DFT (PBEsol) gives the band of the antisymmetric Mo-F stretch of F bonded to Mo (2 modes per cell) at the reacting site after the step N-MoF5* + N2H4 → N-MoF4(NHNH2)* + HF (earlier: MoF6 binds at N-H and loses F as HF; one surface proton had also moved) on β-Si₃N₄(0001) with surface densities of 6.0 nm⁻² for NH₂ and 6.0 nm⁻² for NH (1.5 nm² cell) (remark: not checked against measurements; the product may have lower forms; less sure, as it couples to atoms that were held) an infrared intensity per cell for polarization perpendicular to the surface of 57 km/mol.
HSE06 hybrid DFT predicts that the Si vacancy (V_Si) near the SiO₂/4H-SiC(11̄00) interface (3.8 Å into the 4H-SiC from interface 2, at a site bonded to 4 C, Fermi level at the VBM of 4H-SiC, against Si) (remark: one site in one model; the defect moves or rebonds away from this site; not checked against measurements) has a formation energy of the defect with charge q = +2 of 4.01 eV, a formation energy of the defect with charge q = +1 of 5.22 eV and a formation energy of the defect with charge q = 0 of 7.11 eV.
harmonic transition-state theory on r2SCAN+rVV10//rev-vdW-DF2 predicts that the decomposition CHOH* → CH* + OH* on MoSi₂(110) (tetragonal, Mo/Si-terminated) (remark: the same calculation in rev-vdW-DF2 missed its lab check on barriers) has a log10(k_1/s⁻¹), forward step, T = 200 °C of 12.1, a log10(k_1/s⁻¹), forward step, T = 300 °C of 12.3, a log10(k_1/s⁻¹), forward step, T = 400 °C of 12.5 and a log10 of the reverse rate coefficient in s⁻¹ per surface site at 300 °C, for unit coverages of the reacting species of -7.2.
DFT (PBEsol) gives the band of the rock of CH2 bonded to Al and C (mixed with the Al-O stretch of OH bonded to Al and Hf; bend of OH bonded to Al and Hf; the higher in wavenumber of 2 such; one mode per cell) at the reacting site after the step O-H* + AlEt3 → O-AlEt2* + C2H6 on hydroxylated (1̄11)-oriented monoclinic HfO₂ surface with 2.3 × 10¹⁴ terminal and 2.3 × 10¹⁴ bridging OH per cm² (1.3 nm² cell) (remark: not checked against measurements; the product may have lower forms; rough, from few k-points) an absolute IR intensity A per cell (E ∥ surface, both directions summed) of 85 km/mol.
PBEsol ΔSCF on r2SCAN+rVV10 geometries predicts that a surface Ge atom (bonded to 3 Ge, and to W of the adsorbate; 0.2 Å below the adsorbate-free surface's top heavy atom) beside reacted W(CO)6 (split into C5O5W (on Ge) and CO (on Ge)) on pristine p(2×2)-reconstructed Ge(100) with buckled dimers (coverage 0.78 per nm²) (remark: its lab check passed, but had no case like this; a 3p hole stands in for the 3d one; other products may be lower) has a Ge 3d5/2 BE (vs. E_vac of the adsorbate-free surface, one-point calibration to experiment) of 33.81 eV and a binding energy offset of the germanium 3d5/2 photoemission peak from the substrate's own peak of -0.01 eV.
DFT (PBEsol) gives wurtzite AlN with 8.33% Y on the cation sublattice, the Y atoms filling neighboring basal planes in turn (stress-free, Al44Y4N48 cell, lowest unconstrained path found for polarization reversal in 48 formula units) (remark: not checked against measurements) a ferroelectric switching energy barrier of 80.0 meV per formula unit.
LDA on r2SCAN+rVV10 geometries gives a ZrO₂(001) thin-film capacitor (polar Pca21 phase, NiO₂-terminated LaNiO₃(001) electrodes, short-circuited) (8 cation planes thick, cubic perovskite LaNiO3 strained to fit the film, abrupt single-domain model, polarization counted from cubic fluorite) (remark: the same calculation in r2SCAN+rVV10 missed its lab check; the electrode is strained by up to 5.7%; an electrode reconstructed; sensitive to spin; carriers spilled into the film in r2SCAN+rVV10, so barriers and fields reflect a pinned band edge, not the interface; includes any change in the interface's bonding) a switching-induced shift of the electron injection barrier (P away from minus toward the electrode) of -0.04 eV.
r2SCAN on HSE06 geometries gives Mo at an interstitial site (Moᵢ) in α-Al₂O₃ (R3̄c) (charge +2, spin 1, about S6 symmetry, nucleus: O with 4 Al at 1.86 to 1.99 Å, 3.3 Å from the atom with the most spin, mean of 6 alike) a ¹⁷O quadrupole coupling constant of 2.27 MHz and a spin density integrated over the atom's Voronoi cell of 0.001 electrons.
rev-vdW-DF2 predicts that an ordered monolayer of the phosphonic acid C11H25O3P (R-PO(OH)2 → RPO3H* + H*, R = undecyl, H* on a surface anion) on clean rutile TiO₂ (110) surface (2.61 molecules per nm², 1 per cell) (remark: this kind of calculation missed its lab check; sensitive to the slab's thickness; such changes were mostly too negative) has a change in work function after coating, taken as the vacuum-level step with band bending neglected of -1.11 eV.
ωB97M-V/C-PCM//B3LYP-D4 gives HF₂⁻-mediated Si–Ge bond breaking with NH₄⁺ participation in the SiGe model compound SiH(GeH₃)₂-GeH₃ in water (3 further explicit waters, etchant at 1 mol/L, its parts already together, associative path) (remark: this method missed its lab check; no saddle was found, so a constrained structure stands in for it; in ωB97M-V/SMD it lies below a neighboring minimum, so is no barrier from that side) a ΔG‡ of the second TS (Si–Ge scission with H transfer, 25 °C) measured from the separated reactants of 99.4 kJ mol⁻¹.
r2SCAN + harmonic transition-state theory predicts that migration of the P interstitial in cubic Pt-Al compound PtAl₂ (Fm3̄m) (at rest P takes a site of Pt and pushes that atom out, under 1 bar each of PH3 and H2, as if the solution stayed dilute and no compound formed) (remark: not checked against measurements; the lowest interstitial has a host atom off its site, which may take a high barrier to reach; in the undisturbed crystal it would dissolve less, bind to vacancies much more strongly and perhaps move faster; reaching this path from the most stable site may cost more; beyond the dilute limit, so only a formal value) has a log₁₀[Φ/(atoms m⁻¹ s⁻¹)] at 100 °C of -6.5, a log₁₀[Φ/(atoms m⁻¹ s⁻¹)] at 400 °C of 7.0 and a log₁₀[Φ/(atoms m⁻¹ s⁻¹)] at 800 °C of 13.4.
ωB97M-V/SMD//B3LYP-D4 gives the aqueous cleavage of the Si-N bond of Si(NHSiH3)(OH)2-NHSiH3 (a cluster model of silicon nitride) by HF2⁻ with NH4⁺ (3 further explicit waters, etchant at 1 mol/L, its parts already together, associative path) (remark: this method missed its lab check) a product complex (PC) electronic energy relative to infinitely separated reactants of -92.2 kJ mol⁻¹.
transition-state theory on ωB97M-V//r2SCAN+rVV10 gives the reaction O-VO(OiPr)2* + H → O-VO(OiPr)(OCMe2)* + H2 (hydrogen abstraction by a radical; following O-H* + VO(OiPr)3 → O-VO(OiPr)2* + iPrOH; the grafted V is bonded to one O of the surface) on α-cristobalite SiO₂(101) terminated by 4.9 non-geminal single silanol groups per nm² (1.63 nm² cell) (remark: not checked against measurements) a log rate (base 10, s⁻¹ per free site) with the gas at 1 Torr as the initial state, at 100 °C of 2.9, a log rate (base 10, s⁻¹ per free site) with the gas at 1 Torr as the initial state, at 200 °C of 3.4, a log rate (base 10, s⁻¹ per free site) with the gas at 1 Torr as the initial state, at 300 °C of 3.8 and a log rate (base 10, s⁻¹ per free site) with the gas at 1 Torr as the initial state, at 400 °C of 4.1.
HSE06 hybrid DFT gives a Pd atom occupying an Y lattice site (Pd_Y) in monoclinic yttrium aluminum nitride (YAl₃N₄) (Cm) (an ordered alloy) a nearest-neighbor Pd-N distance (charge state +3) of 1.81 Å, a Pd dopant offset from the lattice site at q = +3 of 0.65 Å, a nearest-neighbor Pd-N distance (charge state +1) of 1.97 Å, a Pd dopant offset from the lattice site at q = +1 of 0.12 Å, a nearest-neighbor Pd-N distance (charge state 0) of 2.05 Å and a Pd dopant offset from the lattice site at q = 0 of 0.07 Å.
HSE06 on r2SCAN+rVV10 geometries predicts that an unsupported 8-cation-layer (011) slab cleaved from ferroelectric o-ZrO₂ (Pca21) (polar axis c, at -3% biaxial strain, bare) (remark: not checked against measurements; it may have no barrier to the lower form; only metastable; the k-mesh can miss a band edge) has an ionization potential of the positively poled surface of 5.55 eV, an ionization potential of the negatively polarized surface of 7.05 eV, an EA of the positively polarized surface of 2.83 eV, an electron affinity of the negative polar surface of 4.33 eV and a calculated bandgap energy (counting any surface states) of 2.72 eV.
RPBE//r2SCAN+rVV10 predicts that the etch reaction HfF4(s) + 4 CH3COOH(g) → Hf(CH3COO)4(g) + 4 HF(g) of crystalline HfF₄ (C2/c) (remark: only r2SCAN+rVV10 has a lab check's verdict) has an energy of the overall reaction per atom removed of 1.89 eV.
harmonic transition-state theory on rev-vdW-DF2 gives the elementary step MoO₂Br₂* + SiCl₃* → MoO₂Br* + SiBrCl₃* on Si-terminated Mo₅Si₃(110) (remark: this method missed its lab check on barriers; only an estimate, as no saddle converged) a log₁₀(k_1/s⁻¹), forward step, per site with θ = 1 for each adsorbed reactant, T = 200 °C of -1.2, a log₁₀(k_1/s⁻¹), forward step, per site with θ = 1 for each adsorbed reactant, T = 300 °C of 1.4, a log₁₀(k_1/s⁻¹), forward step, per site with θ = 1 for each adsorbed reactant, T = 400 °C of 3.3 and a log10 of the reverse rate coefficient in s⁻¹ per surface site at 300 °C, for unit coverages of the reacting species of 9.6.
r2SCAN+rVV10 gives 4H-SiC(0001̄) with one H on each top C atom, after adsorbing 4.1 HF per nm² (0.98 nm² cell) (remark: a rebuilt layer, which a real surface needn't reach; on the hexagonally stacked one of this polytype's two terraces; this method missed its lab check on level shifts) a valence band edge of the top half of the slab, referenced to the vacuum level of -5.38 eV and a vacuum-referenced CBM projected on the upper half of the slab of -2.46 eV.
DD-r2SCAN predicts that Sc on Si's site in Si2N2O (Cmc21) (in its lowest form at each charge) (remark: the supercell may bias an open shell's anisotropy; not checked against measurements) has a minimum principal component of the elastic dipole tensor, charge state +1, Fermi level at the valence band maximum (positive for expansion) of 0.9 eV, an elastic dipole P_mid (intermediate eigenvalue, positive for outward expansion of the crystal), charge +1, E_F = VBM of 13.0 eV and a largest eigenvalue of the defect force-dipole tensor at charge +1, with the Fermi level at the valence band edge (positive when the defect expands the lattice) of 14.1 eV.
optB88-vdW//rev-vdW-DF2 gives the surface reaction CH₂CH(a) → CH₂(a) + CH(a) on (Sc,Si)-terminated ScSi(010) in the c < a < b axis convention (remark: the same calculation in rev-vdW-DF2 missed its lab check) an activation energy (E_a) relative to the adsorbed reactant state of 1.68 eV.
ωB97M-V//ωB97X-D3(BJ) predicts that the gas-phase protolysis W(CH3O)2Br3 + CH3OH → W(CH3O)3Br2 + HBr has an Eckart tunneling correction factor for the highest transition state at 100 °C of 1, an Eckart tunneling correction factor for the highest transition state at 200 °C of 1, an Eckart tunneling correction factor for the highest transition state at 300 °C of 1 and an Eckart tunneling correction factor for the highest transition state at 400 °C of 1.
DFT-LDA gives Sc-doped antipolar orthorhombic Pbca Hf₀.₇₅Zr₀.₂₅O₂ with 6.25% Sc on the cation sites and 1.56% charge-compensating O vacancies on the O sites (stress-free, one quasi-random Hf23Zr7Sc2O63 cell) (remark: not checked against measurements) a smallest pseudocubic lattice constant of 4.958 Å, an intermediate pseudocubic lattice parameter of 5.020 Å and a longest cell edge in the pseudocubic setting of 5.177 Å.
r2SCAN meta-GGA predicts that the 13 O atoms (those within 4 Å of the defect) at an O vacancy (charge +2; the missing O was bonded to 2 In and 1 Ga; nearest metals In at 2.0 Å, In at 2.3 Å, Ga at 2.5 Å, In at 3.1 Å and In at 3.4 Å) in non-crystalline In–Ga–Zn oxide with [In]:[Ga]:[Zn] = 2:1:1 (remark: not checked against measurements; a learned potential made the glass; includes a lasting rearrangement of the glass; without the cell's charged background, about 0.2 eV higher per unit of positive charge) has a site-averaged initial-state O 1s CLBE shift relative to the same sites without the defect of 0.12 eV.
HSE06//r2SCAN+rVV10 predicts that the reaction O(surface) + Cl2(g) → 2 Cl(surface) + 1/2 O2(g) on initially pristine α-MoO₃(010) after substitution of 2 Cl for each of 1.5 O atoms per nm² (1.29 nm² cell) (remark: not checked against measurements; a rebuilt layer, which a real surface needn't reach; the slab may be too thin) has a mean reaction energy between zero coverage and this coverage of 1.31 eV.